Simulation summary

α-quartz SiO2(0001) with 9.7 F per nm², etch step (*O)2SiF2 + HF(g) → (*O)SiF3 + *OH (HF breaking the Si-O back bond), 1.44 nm² cell
functional: rev-vdW-DF2//r2SCAN+rVV10
remark: r2SCAN+rVV10 missed its lab check on barriers
activation barrier (from the adsorbed state): 1.08 eV
transition-state energy (relative to the separated reactants): 0.85 eV
reverse barrier: 0.85 eV

Si(111), with one H on each top Si atom, etch step (*Si)3Si(OH) + H2O(g) + H2O(g) → (*Si)2Si(OH)2 + *SiH + H2O(g) (H2O breaking the Si-Si back bond, with a second H2O as the proton's relay), 1.15 nm² cell
functional: r2SCAN+rVV10
remark: this method missed its lab check on barriers
activation barrier (from the adsorbed state): 2.42 eV
transition-state energy (relative to the separated reactants): 1.49 eV
reverse barrier (from the adsorbed products): 1.87 eV